Sb on Zr's site in amorphous Cu50Zr50 (mean over sites) was studied in PBEsol on r2SCAN geometries (remark: the same calculation in r2SCAN missed its lab check; a learned potential made the glass; only 1 site gave a value; sites were chosen for an easy hop of the host's atom), where its activation energy of the vacancy hop relative to Zr's own (barrier difference less binding) equals 0.21 eV.